We ran r2SCAN on a neutral O vacancy in TiO2-II [Pbcn] (24-atom cell) and found that its average displacement of first-nearest-neighbor atoms away from the defect site is 0.082 Å and its maximum change in position of a host atom is 0.234 Å.
We ran PBE on a neutral Cd vacancy (site 1 of 6) in Cd6S3Se2Te [P3m1] (36-atom cell) and found that its average displacement of first-nearest-neighbor atoms away from the defect site is -0.022 Å and its maximum change in position of a host atom is 0.268 Å.
When the neutral point defect Bi(Ni) (next to 3 Au, 3 Bi, 2 In and 3 Ni) in Ni₂AuInBi [P3m1, trigonal] (30-site supercell) is calculated with PBEsol, the average displacement of first-nearest-neighbor atoms away from the defect site is 0.167 Å and the maximum change in position of a host atom is 0.424 Å.
When the neutral point defect V(Mg) in MgW [Cmmm, orthorhombic] (biaxially strained by -1.5% in the (001) plane, cell of 36 atoms) is calculated with PBEsol, the average displacement of first-nearest-neighbor atoms away from the defect site is -0.088 Å and the maximum change in position of a host atom is 0.411 Å.
When the neutral point defect Cd(Ga) in MgCdGa₄O₈ [F4̄3m, cubic] (28-site supercell) is calculated with PBEsol, the average displacement of first-nearest-neighbor atoms away from the defect site is 0.185 Å and the maximum change in position of a host atom is 0.236 Å.
When the neutral point defect V(Si) (site 1 of 2) in HfTiSi₂O₈ [I4̄m2, tetragonal] (36-site supercell) is calculated with PBEsol, the average displacement of first-nearest-neighbor atoms away from the defect site is 0.178 Å and the maximum change in position of a host atom is 0.603 Å.
We ran PBEsol on the neutral point defect V(Li) in LiC [Immm, orthorhombic] (biaxially strained by -1.2% in the (001) plane, cell of 32 atoms) and found that its average displacement of first-nearest-neighbor atoms away from the defect site is 0.100 Å and its maximum change in position of a host atom is 0.292 Å.
We ran PBEsol on the neutral point defect V(Se) in Pb₃S₂Se [P3̄m1, trigonal] (24-site supercell) and found that its average displacement of first-nearest-neighbor atoms away from the defect site is -0.074 Å and its maximum change in position of a host atom is 0.119 Å.
We ran PBEsol on the neutral point defect V(Mn) in sodium manganese dioxide [P1̄, triclinic] (24-site supercell) and found that its average displacement of first-nearest-neighbor atoms away from the defect site is 0.159 Å and its maximum change in position of a host atom is 0.669 Å.
We ran PBE on the neutral point defect V(Al) (site 3 of 6) in Al₃As₂Sb [P3m1, trigonal] (36-site supercell) and found that its average displacement of first-nearest-neighbor atoms away from the defect site is -0.229 Å and its maximum change in position of a host atom is 0.584 Å.
We ran PBE+D3(BJ) on the neutral point defect V(Ti) (site 2 of 2) in TaTi₃Se₈ [P3̄m1, trigonal] (36-site supercell) and found that its average displacement of first-nearest-neighbor atoms away from the defect site is -0.084 Å and its maximum change in position of a host atom is 0.095 Å.
When the neutral point defect V(Sc) in ScCd₃ [P6₃/mmc, hexagonal] (24-site supercell) is calculated with r2SCAN, the average displacement of first-nearest-neighbor atoms away from the defect site is -0.069 Å and the maximum change in position of a host atom is 0.097 Å.
When a neutral Zr vacancy in Cd2ZrO4 [Fd-3m] (28-atom cell) is calculated with PBE, the average displacement of first-nearest-neighbor atoms away from the defect site is 0.340 Å and the maximum change in position of a host atom is 0.355 Å.
When the neutral point defect V(Si) in silica [Ima2, orthorhombic] (36-site supercell) is calculated with PBEsol, the average displacement of first-nearest-neighbor atoms away from the defect site is -0.138 Å and the maximum change in position of a host atom is 0.548 Å.
We ran PBEsol on the neutral point defect V(Pd) (site 1 of 2) in Pd₃Cu [I4/mmm, tetragonal] (32-site supercell) and found that its average displacement of first-nearest-neighbor atoms away from the defect site is -0.042 Å and its maximum change in position of a host atom is 0.083 Å.
We ran PBEsol on the neutral point defect V(Ga) (4-fold site) in inverse spinel magnesium gallate [Imma, orthorhombic] (28-site supercell) and found that its average displacement of first-nearest-neighbor atoms away from the defect site is 0.194 Å and its maximum change in position of a host atom is 0.198 Å.
When a neutral W vacancy (next to 4 Ge and 2 Si) in W2SiGe [Pmm2] (32-atom cell) is calculated with PBE, the average displacement of first-nearest-neighbor atoms away from the defect site is -0.127 Å and the maximum change in position of a host atom is 0.160 Å.
When the neutral point defect Fe(Nb) in iron(III) niobate [Cmmm, orthorhombic] (36-site supercell) is calculated with PBE, the average displacement of first-nearest-neighbor atoms away from the defect site is 0.055 Å and the maximum change in position of a host atom is 0.150 Å.
We ran PBEsol on a neutral Cr-on-Na antisite in NaCrO2 [C2/m] (32-atom cell) and found that its average displacement of first-nearest-neighbor atoms away from the defect site is -0.028 Å and its maximum change in position of a host atom is 0.041 Å.
When the neutral point defect V(Ga) in D019 Ti₃Ga [P6₃/mmc, hexagonal] (24-site supercell) is calculated with r2SCAN, the average displacement of first-nearest-neighbor atoms away from the defect site is 0.023 Å and the maximum change in position of a host atom is 0.052 Å.
We ran PBEsol on the neutral point defect Hf(Zr) in ordered Hf₀.₅Zr₀.₅N [P4/nmm, tetragonal] (32-site supercell) and found that its average displacement of first-nearest-neighbor atoms away from the defect site is -0.035 Å and its maximum change in position of a host atom is 0.038 Å.
We ran PBE on the neutral point defect Zn(In) in IGZO [R3m, rhombohedral] (28-site supercell) and found that its average displacement of first-nearest-neighbor atoms away from the defect site is -0.036 Å and its maximum change in position of a host atom is 0.068 Å.
When the neutral point defect V(Cu) in NaCu₂ [Fd3̄m, cubic] (48-site supercell) is calculated with r2SCAN (remark: doubtful: the result may have an error that comes from the set-up or the analysis), the average displacement of first-nearest-neighbor atoms away from the defect site is 0.086 Å.
We ran PBEsol on the neutral point defect V(Ga) in ordered Sc₀.₆Ga₀.₄N [C2/m, monoclinic] (30-site supercell) and found that its average displacement of first-nearest-neighbor atoms away from the defect site is 0.158 Å and its maximum change in position of a host atom is 0.212 Å.
We ran r2SCAN on the neutral point defect V(La) in LaIr₃Ge₂ [P6/mmm, hexagonal] (36-site supercell) and found that its average displacement of first-nearest-neighbor atoms away from the defect site is -0.023 Å and its maximum change in position of a host atom is 0.309 Å.
We ran r2SCAN on the neutral point defect V(Si) (next to 3 Co and 6 Ti) in TiCoSi [P31m, trigonal] (27-site supercell) and found that its average displacement of first-nearest-neighbor atoms away from the defect site is -0.115 Å and its maximum change in position of a host atom is 0.226 Å.
When the neutral point defect V(La) (next to 2 Al, 8 La and 2 Mg) in MgLa₆Al [P4/mmm, tetragonal] (32-site supercell) is calculated with PBEsol, the average displacement of first-nearest-neighbor atoms away from the defect site is -0.104 Å and the maximum change in position of a host atom is 0.315 Å.
We ran r2SCAN+D3(BJ) on the neutral point defect V(Se) (site 2 of 3) in NbMoSe₃Te [P3m1, trigonal] (24-site supercell) (remark: doubtful: a reported test of magnetic order or of stability may not show what is said of it) and found that its average displacement of first-nearest-neighbor atoms away from the defect site is 0.216 Å and its maximum change in position of a host atom is 0.294 Å.
We ran PBE on the neutral point defect V(Bi) in Ga₂SbBi [R3m, rhombohedral] (28-site supercell) and found that its average displacement of first-nearest-neighbor atoms away from the defect site is -0.411 Å and its maximum change in position of a host atom is 0.758 Å.
When the neutral point defect Sn(S) (next to 3 Sn) in HfSn₃S₈ [R3̄m, rhombohedral] (24-site supercell) is calculated with r2SCAN, the average displacement of first-nearest-neighbor atoms away from the defect site is 0.024 Å and the maximum change in position of a host atom is 0.471 Å.
We ran PBEsol on the neutral point defect V(Te) in ordered HgTe₀.₂₅S₀.₇₅ [P4̄3m, cubic] (32-site supercell) and found that its average displacement of first-nearest-neighbor atoms away from the defect site is -0.513 Å and its maximum change in position of a host atom is 0.873 Å.
When the neutral point defect V(Zr) in ZrMo₂ Laves phase (24-site supercell) is calculated with PBE, the average displacement of first-nearest-neighbor atoms away from the defect site is -0.012 Å and the maximum change in position of a host atom is 0.025 Å.